Simulation summary

With transition-state theory on r2SCAN+rVV10 (no better than guessing on published processes), we obtain for the initial uptake of (cyclopentadienyl)tris(dimethylamido)hafnium after the inhibitor aniline (100 Pa; a layer with a one-molecule gap in each cell wherever it stays) on clean (111) surface of copper in comparison with amorphous SiO$_{2}$ bearing 4.1 OH per square nanometer (10 Pa precursor partial pressure) (remark: this method missed its lab check on sticking probabilities; first steps on ideal surfaces, not a film's selectivity; one patch of a glass that a learned potential made; the slab has a lower form; this approach missed its lab check on selectivity; uptake on Cu(111) is rough) a log10 of the ratio of the uptake rate on Cu(111) to that on SiO$_{2}$ at 150 °C of -25.7, a log10 of the ratio of the uptake rate on Cu(111) to that on SiO$_{2}$ at 250 °C of -22.1 and a log10 of the ratio of the uptake rate on Cu(111) to that on SiO$_{2}$ at 350 °C of -0.8.